DFT results

Q: What does vdW-DF-cx give for Co3CuAl4 (space group Pmmm)?
A: The magnetic moment per atom is 0.07 μB/atom.

Task: estimate the LDA result for Ir4Au5Ni (space group P4/mmm).
Answer: magnetic moment per atom 0.08 μB/atom

Task: estimate the LDA result for TiCo2PtAl2 (space group Amm2) (using the TiCo2NiAl2 cell parameters).
Answer: magnetic moment per atom 0.00 μB/atom

Q: What does HSE06 give for Ni7Al (space group I4/mmm)?
A: The magnetic moment per atom is 0.61 μB/atom.

Task: estimate the r2SCAN-L result for CaCrRh2 (space group P4/mmm).
Answer: magnetic moment per atom 0.59 μB/atom

Q: What does r2SCAN give for Co3CuIn2 (space group P3m1) (at 4.5 GPa)?
A: The magnetic moment per atom is 0.89 μB/atom.

Q: What does PBEsol give for Co3FePdNi3 (space group P4mm)?
A: The magnetic moment per atom is 1.26 μB/atom.

Q: What does MS-PBEl give for MnCu4Zn5 (space group P4/mmm)?
A: The magnetic moment per atom is 0.30 μB/atom.